{"compound": "HgTlICl2", "space_group": "P21/m, monoclinic", "method": "r2SCAN+rVV10", "energy above the convex hull [meV/atom]": 40, "crystal binding energy relative to isolated atoms [eV/atom]": 2.25, "ρ_calc [g cm⁻³]": 6.53, "DFT+SOC formation energy [eV/atom]": -0.776}